First-principles data

formula & symmetry & theory & V/N [A^3/atom] \\
\hline
triclinic MnCr(PO$_4$)$_2$ & P1 & r²SCAN+U & 11.6 \\